HSE06 run on Al2V2O7 in #15 finished: calculated E_gap = 2.60 eV